First-principles data

ωB97M-V//ωB97X-D3(BJ) run on gas-phase reaction of Ir(acac)(CO)₂ with BCl₃ to give IrCl(CO)₂ and BCl₂OC(CH₃)(CHC(CH₃)(O)) by ligand exchange, acac: acetylacetonate finished: Eckart tunneling factor at the highest transition state (100 °C) = 1, Eckart tunneling factor at the highest transition state (200 °C) = 1, Eckart tunneling factor at the highest transition state (300 °C) = 1, Eckart tunneling factor at the highest transition state (400 °C) = 1
ωB97M-V//ωB97X-D3(BJ) run on the gas-phase reaction WF6 + Si(OCH3)(OSiH3)3 → W(CH3O)F5 + SiF(OSiH3)3, second reactant: a molecular model of a methoxy group; surface modeled: silica finished: Eckart tunneling factor at the highest transition state (100 °C) = 1, Eckart tunneling factor at the highest transition state (200 °C) = 1, Eckart tunneling factor at the highest transition state (300 °C) = 1, Eckart tunneling factor at the highest transition state (400 °C) = 1
ωB97M-V//ωB97X-D3(BJ) run on gas-phase protolysis Ir(acac)(CO)2 + N2H4 → Ir(NH2NH)(CO)2 + Hacac, Hacac: acetylacetone (enol), acac: acetylacetonate finished: Eckart tunneling factor at the highest transition state (100 °C) = 1, Eckart tunneling factor at the highest transition state (200 °C) = 1, Eckart tunneling factor at the highest transition state (300 °C) = 1, Eckart tunneling factor at the highest transition state (400 °C) = 1
ωB97M-V//ωB97X-D3(BJ) run on the gas-phase oxidative addition PtCl2(CO)2 + H2 → PtH2Cl2(CO)2 finished: Eckart tunneling factor at the highest transition state (100 °C) = 1.2, Eckart tunneling factor at the highest transition state (200 °C) = 1.1, Eckart tunneling factor at the highest transition state (300 °C) = 1.1, Eckart tunneling factor at the highest transition state (400 °C) = 1.1
ωB97M-V//ωB97X-D3(BJ) run on formation of Zn(SiF₂CH₃)(CH₃) from Zn(CH₃)₂ and SiF₂ via gas-phase insertion finished: Eckart tunneling factor at the highest transition state (100 °C) = 1, Eckart tunneling factor at the highest transition state (200 °C) = 1, Eckart tunneling factor at the highest transition state (300 °C) = 1, Eckart tunneling factor at the highest transition state (400 °C) = 1
ωB97M-V//ωB97X-D3(BJ) run on gas-phase abstraction Ru(dmbd)(CO)3 + NH2 → Ru(CH3C(CH2)C(CH2)CH2)(CO)3 + NH3, dmbd: 2,3-dimethylbutadiene finished: Eckart tunneling factor at the highest transition state (100 °C) = 8.7, Eckart tunneling factor at the highest transition state (200 °C) = 3.8, Eckart tunneling factor at the highest transition state (300 °C) = 2.5, Eckart tunneling factor at the highest transition state (400 °C) = 1.9
ωB97M-V//ωB97X-D3(BJ) run on homogeneous gas-phase silylation step CuI + SiH₄ → Cu(SiH₃) + HI finished: Eckart tunneling factor at the highest transition state (100 °C) = 1, Eckart tunneling factor at the highest transition state (200 °C) = 1, Eckart tunneling factor at the highest transition state (300 °C) = 1, Eckart tunneling factor at the highest transition state (400 °C) = 1
ωB97M-V//ωB97X-D3(BJ) run on MoO₂Br₂ + Al(CH₃)₃ → MoO₂(CH₃)Br + Al(CH₃)₂Br (gas-phase ligand exchange) finished: Eckart tunneling factor at the highest transition state (100 °C) = 1, Eckart tunneling factor at the highest transition state (200 °C) = 1, Eckart tunneling factor at the highest transition state (300 °C) = 1, Eckart tunneling factor at the highest transition state (400 °C) = 1
ωB97M-V//ωB97X-D3(BJ) (ωB97X-V for some structures) run on the gas-phase silylation MoCl4 + SiHCl3 → Mo(SiCl3)Cl3 + HCl finished: Eckart tunneling factor at the highest transition state (100 °C) = 1.6, Eckart tunneling factor at the highest transition state (200 °C) = 1.3, Eckart tunneling factor at the highest transition state (300 °C) = 1.2, Eckart tunneling factor at the highest transition state (400 °C) = 1.2
ωB97M-V//ωB97X-D3(BJ) run on formation of SiF₃ and H₂ from SiHF₃ and a free H atom via gas-phase abstraction finished: Eckart tunneling factor at the highest transition state (100 °C) = 3.4, Eckart tunneling factor at the highest transition state (200 °C) = 2.1, Eckart tunneling factor at the highest transition state (300 °C) = 1.7, Eckart tunneling factor at the highest transition state (400 °C) = 1.5
ωB97M-V//ωB97X-D3(BJ) run on addition MoOCl₃(g) + H₂O(g) → Mo(OH)₂Cl₃(g) finished: Eckart tunneling factor at the highest transition state (100 °C) = 6.4, Eckart tunneling factor at the highest transition state (200 °C) = 2.9, Eckart tunneling factor at the highest transition state (300 °C) = 2, Eckart tunneling factor at the highest transition state (400 °C) = 1.6
ωB97M-V//ωB97X-D3(BJ) run on gas-phase addition MoO2(acac)2 + H2 → Mo(acac)2(OH)2, acac: acetylacetonate finished: Eckart tunneling factor at the highest transition state (100 °C, singlet path) = 120, Eckart tunneling factor at the highest transition state (200 °C, singlet path) = 7.7, Eckart tunneling factor at the highest transition state (300 °C, singlet path) = 3.3, Eckart tunneling factor at the highest transition state (400 °C, singlet path) = 2.3
ωB97M-V//ωB97X-D3(BJ) run on gas-phase oxidative addition of CH₃OH to RhCl(PF₃)₂ to form RhH(CH₃O)Cl(PF₃)₂ finished: Eckart tunneling factor at the highest transition state (100 °C) = 2.1, Eckart tunneling factor at the highest transition state (200 °C) = 1.6, Eckart tunneling factor at the highest transition state (300 °C) = 1.4, Eckart tunneling factor at the highest transition state (400 °C) = 1.3
ωB97M-V//ωB97X-D3(BJ) (ωB97X-V for some structures) run on gas-phase oxidative addition Ru(PhEt) + NH3 → RuH(PhEt)(NH2), PhEt: ethylbenzene finished: Eckart tunneling factor at the highest transition state (100 °C, triplet path) = 2.4, Eckart tunneling factor at the highest transition state (200 °C, triplet path) = 1.7, Eckart tunneling factor at the highest transition state (300 °C, triplet path) = 1.5, Eckart tunneling factor at the highest transition state (400 °C, triplet path) = 1.3
ωB97M-V//ωB97X-D3(BJ) run on gas-phase reaction WF6 + Si(OSiH3)3 → WF5 + SiF(OSiH3)3, second reactant: a molecular model of an E′ centre, which is a threefold Si with an unpaired electron; surface modeled: silica finished: Eckart tunneling factor at the highest transition state (100 °C) = 1, Eckart tunneling factor at the highest transition state (200 °C) = 1, Eckart tunneling factor at the highest transition state (300 °C) = 1, Eckart tunneling factor at the highest transition state (400 °C) = 1
ωB97M-V//ωB97X-D3(BJ) run on the gas-phase abstraction Cu(iPr-amd) + Cl → Cu(CH3CH(CH3)NC(CH3)NC(CH3)CH3) + HCl, iPr-amd: N,N'-diisopropylacetamidinate finished: Eckart tunneling factor at the highest transition state (100 °C) = 1, Eckart tunneling factor at the highest transition state (200 °C) = 1, Eckart tunneling factor at the highest transition state (300 °C) = 1, Eckart tunneling factor at the highest transition state (400 °C) = 1
ωB97M-V//ωB97X-D3(BJ) (ωB97X-V for some structures) run on gas-phase reaction Ru(cymene) + Si(OH)(NH2)3 → RuH(OSi(NH2)3)(cymene), second reactant: a molecular model of a silanol on nitride; surface modeled: silicon nitride; cymene: p-cymene (remark: another of the model's groups binds in the highest saddle, which may lie too low) finished: Eckart tunneling factor at the highest transition state (100 °C, singlet path) = 1, Eckart tunneling factor at the highest transition state (200 °C, singlet path) = 1, Eckart tunneling factor at the highest transition state (300 °C, singlet path) = 1, Eckart tunneling factor at the highest transition state (400 °C, singlet path) = 1
ωB97M-V//ωB97X-D3(BJ) run on gas-phase oxidative addition of H₂ to Rh(CH₂CHCH₂)(CO)₂ to form RhH₂(CH₂CHCH₂)(CO)₂ finished: Eckart tunneling factor at the highest transition state (100 °C) = 1.5, Eckart tunneling factor at the highest transition state (200 °C) = 1.3, Eckart tunneling factor at the highest transition state (300 °C) = 1.2, Eckart tunneling factor at the highest transition state (400 °C) = 1.1
ωB97M-V//ωB97X-D3(BJ) run on protolytic elimination of HCl from WOCl₄ + H₂O₂ to form WO(OOH)Cl₃ in the gas phase finished: Eckart tunneling factor at the highest transition state (100 °C) = 1.5, Eckart tunneling factor at the highest transition state (200 °C) = 1.3, Eckart tunneling factor at the highest transition state (300 °C) = 1.2, Eckart tunneling factor at the highest transition state (400 °C) = 1.1
ωB97M-V//ωB97X-D3(BJ) run on addition MoO₂Br₂(g) + CH₄(g) → Mo(CH₃O)(OH)Br₂(g) finished: Eckart tunneling factor at the highest transition state (100 °C, singlet path) = 1.4, Eckart tunneling factor at the highest transition state (200 °C, singlet path) = 1.2, Eckart tunneling factor at the highest transition state (300 °C, singlet path) = 1.2, Eckart tunneling factor at the highest transition state (400 °C, singlet path) = 1.1
ωB97M-V//ωB97X-D3(BJ) run on homogeneous gas-phase silylation step MoO₂F₂ + Si₂H₆ → MoO₂(SiH₃)F + SiH₃F finished: Eckart tunneling factor at the highest transition state (100 °C) = 1, Eckart tunneling factor at the highest transition state (200 °C) = 1, Eckart tunneling factor at the highest transition state (300 °C) = 1, Eckart tunneling factor at the highest transition state (400 °C) = 1
ωB97M-V//ωB97X-D3(BJ) run on the gas-phase reaction HfCl4 + Si(OH)(CH3)(OSiH3)2 → Hf(OSi(CH3)(OSiH3)2)Cl3 + HCl, second reactant: a molecular model of a silanol beside a methyl; surface modeled: a low-k organosilicate (remark: another of the model's groups binds in the highest saddle, which may lie too low) finished: Eckart tunneling factor at the highest transition state (100 °C) = 1, Eckart tunneling factor at the highest transition state (200 °C) = 1, Eckart tunneling factor at the highest transition state (300 °C) = 1, Eckart tunneling factor at the highest transition state (400 °C) = 1
ωB97M-V//ωB97X-D3(BJ) run on gas-phase reaction HfCpCl3 + Si(OH)(OSiH3)3 → Hf(OSi(OSiH3)3)CpCl2 + HCl, second reactant: a molecular model of a lone silanol; surface modeled: silica finished: Eckart tunneling factor at the highest transition state (100 °C) = 1, Eckart tunneling factor at the highest transition state (200 °C) = 1, Eckart tunneling factor at the highest transition state (300 °C) = 1, Eckart tunneling factor at the highest transition state (400 °C) = 1
ωB97M-V//ωB97X-D3(BJ) run on formation of VCl₃ and HCl from VCl₄ and a free H atom via gas-phase abstraction finished: Eckart tunneling factor at the highest transition state (100 °C) = 1.8, Eckart tunneling factor at the highest transition state (200 °C) = 1.5, Eckart tunneling factor at the highest transition state (300 °C) = 1.3, Eckart tunneling factor at the highest transition state (400 °C) = 1.2
ωB97M-V//ωB97X-D3(BJ) run on the gas-phase protolysis Ru(EtCp)(dmpd) + HCl → Ru(dmpd)Cl + EtCpH, EtCpH: 1-ethylcyclopentadiene, dmpd: 2,4-dimethylpentadienyl finished: Eckart tunneling factor at the highest transition state (100 °C) = 1, Eckart tunneling factor at the highest transition state (200 °C) = 1, Eckart tunneling factor at the highest transition state (300 °C) = 1, Eckart tunneling factor at the highest transition state (400 °C) = 1
ωB97M-V//ωB97X-D3(BJ) run on addition VOCl₃(g) + CH₃OH(g) → V(CH₃O)(OH)Cl₃(g) finished: Eckart tunneling factor at the highest transition state (100 °C) = 5.5, Eckart tunneling factor at the highest transition state (200 °C) = 2.6, Eckart tunneling factor at the highest transition state (300 °C) = 1.9, Eckart tunneling factor at the highest transition state (400 °C) = 1.6
ωB97M-V//ωB97X-D3(BJ) run on gas-phase oxidative addition of CH₄ to Ni(CO)₃ to form NiH(CH₃)(CO)₃ finished: Eckart tunneling factor at the highest transition state (100 °C) = 1.2, Eckart tunneling factor at the highest transition state (200 °C) = 1.1, Eckart tunneling factor at the highest transition state (300 °C) = 1.1, Eckart tunneling factor at the highest transition state (400 °C) = 1.1
ωB97M-V//ωB97X-D3(BJ) run on GeCl₄ + SiH₂Cl₂ → GeHCl₃ + SiHCl₃ (gas-phase ligand exchange) finished: Eckart tunneling factor at the highest transition state (100 °C) = 1, Eckart tunneling factor at the highest transition state (200 °C) = 1, Eckart tunneling factor at the highest transition state (300 °C) = 1, Eckart tunneling factor at the highest transition state (400 °C) = 1
ωB97M-V//ωB97X-D3(BJ) run on gas-phase reaction Si(CH3)2(N(CH3)2)2 + SiH(OSiH3)3 → Si(CH3)2(N(CH3)2)(Si(OSiH3)3) + HN(CH3)2, second reactant: a molecular model of a hydride; surface modeled: silica finished: Eckart tunneling factor at the highest transition state (100 °C) = 1, Eckart tunneling factor at the highest transition state (200 °C) = 1, Eckart tunneling factor at the highest transition state (300 °C) = 1, Eckart tunneling factor at the highest transition state (400 °C) = 1
ωB97M-V//ωB97X-D3(BJ) run on the gas-phase reaction Al(CH3CH(CH3)O)(CH3)2 + Si(OCH3)(OSiH3)3 → Al(OSi(OSiH3)3)(CH3CH(CH3)O)(CH3) + C2H6, second reactant: a molecular model of a methoxy group; surface modeled: silica finished: Eckart tunneling factor at the highest transition state (100 °C) = 1.4, Eckart tunneling factor at the highest transition state (200 °C) = 1.2, Eckart tunneling factor at the highest transition state (300 °C) = 1.1, Eckart tunneling factor at the highest transition state (400 °C) = 1.1
ωB97M-V//ωB97X-D3(BJ) run on gas-phase reaction MoOF4 + Si(NH2)4 → MoO(NH2)F3 + SiF(NH2)3, second reactant: a molecular model of an amino group; surface modeled: silicon nitride finished: Eckart tunneling factor at the highest transition state (100 °C) = 1, Eckart tunneling factor at the highest transition state (200 °C) = 1, Eckart tunneling factor at the highest transition state (300 °C) = 1, Eckart tunneling factor at the highest transition state (400 °C) = 1
ωB97M-V//ωB97X-D3(BJ) run on protolytic elimination of HI from HfI₄ + N₂H₄ to form Hf(NH₂NH)I₃ in the gas phase finished: Eckart tunneling factor at the highest transition state (100 °C) = 1, Eckart tunneling factor at the highest transition state (200 °C) = 1, Eckart tunneling factor at the highest transition state (300 °C) = 1, Eckart tunneling factor at the highest transition state (400 °C) = 1